According to HSE06, Ba₃Cr₂S₆ (R3̄c) (remark: not the ground state) has a computed width of the largest electronic gap close to E_F of 1.997 eV, a computed energy separation between the highest filled and lowest empty states of 1.997 eV and a maximum spin magnetic moment on a single atom of 3.073 μB.